4H-SiC, S$_{C}$–Sc$_{Si}$ complex
functional: HSE06
remark: at or just beyond a band edge in HSE06
transition level above valence band (+1/-1): 3.23 eV
transition level below conduction band (+1/-1): -0.09 eV

alumotantite (AlTaO$_4$), (001) face, outermost layer 2 O, subsurface AlTa, from the bulk band edges
functional: HSE06
electron affinity: 3.93 eV